Computed values

HCN adsorbed on Ru(10-11) by RPBE//rev-vdW-DF2 (remark: the same calculation in rev-vdW-DF2 missed its lab check) -> binding energy to the surface (negative if bound) -1.60 eV, formation energy (gas-phase references: CH₄, NH₃, H₂) 1.60 eV
gaseous RuCl2(CO)3⁺, doublet, cation of: tricarbonyldichlororuthenium by ωB97X-D3(BJ) -> centre-to-ligand Ru–Cl distance 2.238 Å, smallest ruthenium–carbon internuclear separation (central atom to ligand) 1.863 Å, longest centre–ligand distance r_max(Ru–C) 2.062 Å, smallest angle between two Ru–C bonds at the same Ru atom 87 °, maximum bond angle θ(C-Ru-C) 178 °, C-Ru-Cl bond angle (min.) 90 °
isolated Ba⁰–Hf⁰ atom pair, lowest-lying state found, central collision (b = 0), energy in the centre-of-mass frame by scalar-relativistic CCSD(T) (remark: not checked against measurements) -> r_min at 1000 eV 0.752 Å
zinc-blende SiGe, vacancy-Ga pair (V_Si–Ga_Si), chemically ordered alloy, total spin moment of 0 μ_B in the -1 charge state and 1 μ_B in the -2 charge state by HISS (remark: the same atoms are lower as another defect; the spin is unsure; a lower electronic state was found; the pair isn't bound at some charges; from an extrapolated curve; such barriers missed their lab check, and real ones can be far lower) -> Eb,n (classical, CC diagram, q = -1 before capture) 0.22 eV
CaHfO₃ perovskite, P1̄ film in (110) orientation, strained 0% along both in-plane directions, a ≤ b in the pseudocubic basis by PBEsol on r2SCAN+rVV10 geometries (remark: this method missed its lab check) -> a-axis high-frequency permittivity ε∞ 4.39, high-frequency dielectric constant along b 4.46, optical-frequency dielectric constant for E ∥ c 4.46
gaseous SOI2⁺, doublet, rearranged, cation of: diiodooxosulfur by ωB97X-D3(BJ) -> harmonic frequency 1 of 6 (lowest to highest) 138 1/cm, harmonic frequency 2 of 6 (lowest to highest) 164 1/cm, harmonic frequency 3 of 6 (lowest to highest) 251 1/cm, harmonic frequency 4 of 6 (lowest to highest) 329 1/cm, harmonic frequency 5 of 6 (lowest to highest) 402 1/cm, harmonic frequency 6 of 6 (lowest to highest) 1340 1/cm
Si (Fd-3m) doped with 0.463 at.% substitutional As (2.3×10²⁰ cm⁻³), without spin-orbit coupling, periodic arrangement of neutral dopant atoms, undoped bulk r2SCAN cell dimensions by LAK on r2SCAN geometries (remark: not checked against measurements) -> scattering potential of the dopant for conduction electrons (product of cell volume and r.m.s. matrix element, wave vector change 0.39 Å⁻¹, 0.00 eV from the band edge) 48 eV Å³
TiSi2 (Fddd), Li migration by the vacancy mechanism, on Si's site, paired with a vacancy of Si, axes a < b < c, rich limits set by the pure elements or spontaneous vacancies, ignoring other compounds by RPBE on r2SCAN geometries (remark: the same calculation in r2SCAN missed its lab check; diffusion in real samples may be far faster) -> Ti-rich activation energy for diffusion via equilibrium vacancies 2.16 eV, Si-rich activation energy for diffusion via equilibrium vacancies 2.93 eV
tetragonal polymorph of ZrO₂ (P42/nmc) with 6.25% of its cation sites taken by La and 3.12% by W, cell and ions relaxed to zero stress, single Zr₂₉La₂WO₆₄ SQS cell by HSE (remark: not checked against measurements) -> average high-frequency dielectric constant ε∞ 4.71
pristine Cu(100), HfCl4 adsorbed on a full inhibitor layer of aniline (bound by aniline → C6H6N* + ½ H2; 3.9 per nm²), 1.01 nm² surface unit cell, gas-phase pressure of 10 Pa by transition-state theory on r2SCAN+rVV10 (remark: not checked against measurements; with estimated vibrations) -> log10 of the equilibrium site occupancy (fraction of sites) by the intact molecule at 250 °C, neglecting reactions -7.3
rutile germanium(IV) oxide, N atom occupying an O lattice site (N_O), defect conc. 1E20/cm³, zero charge, 1 unpaired e⁻, directional avg. by HSE06 (partly with r2SCAN force constants) + T-matrix and Boltzmann transport (remark: the same calculation in r2SCAN missed its lab check; leaves out scattering by the defect's spin or reorientation) -> loss of lattice thermal conductivity (LTC) at room temperature 2.3 %, defect contribution to the thermal resistivity at room temperature 0.46 m K/kW
gaseous aluminium trichloride (AlCl3), Cl atom (bonded to Al; one of 3 alike), isolated molecule by r2SCAN+rVV10 -> Cl–Al bond length 2.07 Å